First-principles data

Crystal & Space group & System & Theory & Workfunction [eV] \\
\hline
scandium chromium aluminum carbide Sc2Cr4Al3C3 & C2/c & (001) face, terminated by 3 Al over Sc & r2SCAN meta-GGA & 4.68 \\